First-principles data

Crystal, System, Method, Largest spin moment on one atom [μB]
EuZnSbF, "(100) slab, thickness of about 8 Å, with substitution of the outermost Sb by As", DFT (PBEsol), 6.716